DFT results

## Ni6ZnSn (space group P-6m2), neutral Zn on the Ni site (Zn_{Ni}) (site 1 of 2), 24-atom cell, from the pure elements
PET-OMat-S (machine-learned potential) results
defect formation energy: -0.2 eV

## Pt3Pd4Au (space group C2/m), neutral Pd on the Au site (Pd_{Au}), 32-atom cell, from the pure elements
PET-OMAD-S (machine-learned potential) results
defect formation energy: 0.0 eV

## Mg3Y3IrPt2 (space group P31m), neutral Mg on the Y site (Mg_{Y}), 27-atom cell, from the pure elements
r²SCAN results
defect formation energy: 1.0 eV

## BaCuBi (space group P63/mmc), neutral Ba vacancy, 24-atom cell, from the pure elements
PET-MAD-S 1.6 (machine-learned potential) results
defect formation energy: 3.7 eV

## Ti6Ni7Al16 (space group Fm-3m), neutral missing Ni atom (v_{Ni}) (site 1 of 2), 29-atom cell, from the pure elements
MACE-MPA-0 (machine-learned potential) results
defect formation energy: 1.9 eV

## InBi2Te4 (space group R-3m), neutral missing Te atom (v_{Te}) (3-fold site), 28-atom cell, from the pure elements
r2SCAN+D3(BJ) results
defect formation energy: 1.4 eV

## MgCdZn4O6 (space group P3), neutral missing O atom (v_{O}) (next to 1 Cd, 1 Mg and 2 Zn), 36-atom cell, from the pure elements
r2SCAN+D4 results
defect formation energy: 4.1 eV

## MnCu2O5 (space group C2/m), neutral missing O atom (v_{O}) (2-fold site), 32-atom cell, from the pure elements
r²SCAN results
defect formation energy: 1.9 eV

## Mg2Ga3AlO8 (space group R3m), neutral missing O atom (v_{O}) (next to 2 Ga and 2 Mg), 28-atom cell, from the pure elements
DFT-LDA results
remark: doubtful: it includes the strain energy of another functional's geometry
defect formation energy: 5.7 eV

## Co2PtNi3 (space group C2/m), neutral missing Co atom (v_{Co}) (next to 6 Co and 6 Ni), 36-atom cell, from the pure elements
optPBE-vdW results
remark: doubtful: it includes the strain energy of another functional's geometry
defect formation energy: 1.1 eV

## SnGe6 (space group R-3m), neutral H interstitial (H_{i}), 42-atom cell, Ge-rich
HSE results
remark: doubtful: it includes the strain energy of another functional's geometry
defect formation energy: 1.5 eV

## TlI-type thallium bromide, neutral missing Tl atom (v_{Tl}), 24-atom cell, Br-rich
rev-vdW-DF2 results
defect formation energy: 0.1 eV

## K6MnTe4 (space group P63mc), neutral Te vacancy (7-fold site), 44-atom cell, from the pure elements
r²SCAN results
defect formation energy: 4.3 eV

## CrNiP (space group P-62m), neutral missing P atom (v_{P}) (3-fold site), 27-atom cell, from the pure elements
r²SCAN results
remark: doubtful
defect formation energy: 3.7 eV

## Mg2AlBiO6 (space group R3), neutral Mg vacancy (site 2 of 2), 40-atom cell, from the pure elements
r2SCAN+rVV10 results
defect formation energy: 9.5 eV

## Cd4Hg3S6Se (space group R3m), neutral missing S atom (v_{S}) (site 1 of 6), 42-atom cell, from the pure elements
BLYP results
remark: doubtful: it includes the strain energy of another functional's geometry
defect formation energy: 1.9 eV

## NbMnPt14 (space group P4/mmm), neutral missing Pt atom (v_{Pt}) (site 3 of 5), 32-atom cell, from the pure elements
r²SCAN results
defect formation energy: 1.8 eV

## Sc2In3GaN6 (space group P3m1), neutral Ga on the In site (Ga_{In}) (site 1 of 3), 36-atom cell, from the pure elements
PET-MAD-S 1.6 (machine-learned potential) results
defect formation energy: -0.2 eV

## In5GaAs6 (space group P3m1), neutral As vacancy (site 3 of 6), 36-atom cell, from the pure elements
vdW-DF2 results
remark: doubtful: it includes the strain energy of another functional's geometry
defect formation energy: 1.0 eV

## Hf4NbC5 (space group C2/m), neutral missing Hf atom (v_{Hf}) (site 1 of 2), 30-atom cell, from the pure elements
TM results
remark: doubtful: it includes the strain energy of another functional's geometry
defect formation energy: 9.9 eV

## CuAu-ordered Ga2AsSb (space group P-4m2), neutral Ga vacancy, 32-atom cell, from the pure elements
r²SCAN results
defect formation energy: 2.6 eV

## ordered Hg0.5Zn0.5S (space group Pm), neutral missing S atom (v_{S}) (site 4 of 6), 24-atom cell, from the pure elements
HSE results
remark: doubtful: it includes the strain energy of another functional's geometry
defect formation energy: 2.3 eV

## Sr2Pd4GeBi3 (space group P-4m2), neutral Bi vacancy (5-fold site), 30-atom cell, from the pure elements
PET-OMAD-S (machine-learned potential) results
defect formation energy: 1.7 eV

## Ba4CaSn3O12 (space group Im-3m), neutral Ca on the Sn site (Ca_{Sn}), 40-atom cell, from the pure elements
GGA-PBEsol results
defect formation energy: 2.3 eV